Computed values

compound & system & functional & remark & average high-frequency dielectric constant ε_∞ \\
\hline
tetragonal (P42/nmc) ZrO2 with Nb on 12.5% of the cation sites and compensating vacancies on 3.12% of the cation sites & stress-free, one quasi-random Zr27Nb4O64 cell & DFT-LDA & not checked against measurements & 5.72 \\
polar orthorhombic (Pca21) HfO2 with Sm on 6.25% of the cation sites and compensating vacancies on 1.56% of the O sites & fully relaxed Hf30Sm2O63 supercell, one special quasi-random structure & r²SCAN+rVV10 & not checked against measurements & 4.70 \\
tetragonal P42/nmc Hf0.5Zr0.5O2 with Be substituting 3.12% of the cation sites and charge-compensating vacancies on 1.56% of the O sites & Zr16Hf15BeO63 SQS supercell, one configuration, matched to the polar phase's (001) plane at +2% biaxial strain, own lowest-energy orientation & DFT-LDA & not checked against measurements; the tetragonal cell is distorted, and is tetragonal only on average & 5.19 \\
m-ZrO2 (space group P21/c) with substitutional Al at 6.25% of cation sites and F at 3.12% of anion sites & fully relaxed Zr30Al2O62F2 supercell, one special quasi-random structure & DFT-LDA & not checked against measurements & 5.12 \\
antimony-doped ZrO2, monoclinic P21/c polymorph, 12.5% cation-site substitution, 3.12% of O sites vacant as compensation & fully relaxed Zr28Sb4O62 supercell, one special quasi-random structure & r²SCAN & not checked against measurements & 5.05 \\
monoclinic (P21/c) Hf0.5Zr0.5O2 with Al on 3.12% of the cation sites, Ga on 3.12% of the cation sites and compensating vacancies on 1.56% of the O sites & stress-free, one quasi-random Hf15Zr15AlGaO63 cell & r²SCAN+rVV10 & not checked against measurements & 4.64 \\
In+Nb co-substituted ZrO2 with the tetragonal P42/nmc structure (cation-site fractions: 6.25% In, 6.25% Nb) & fully relaxed Zr28In2Nb2O64 supercell, one special quasi-random structure & r²SCAN+rVV10 & not checked against measurements & 5.13 \\
Y-Ta co-doped m-HfO2 (P21/c), 6.25 cat% Y and 6.25 cat% Ta & fully relaxed Hf28Y2Ta2O64 supercell, one special quasi-random structure & HSE & not checked against measurements & 4.29 \\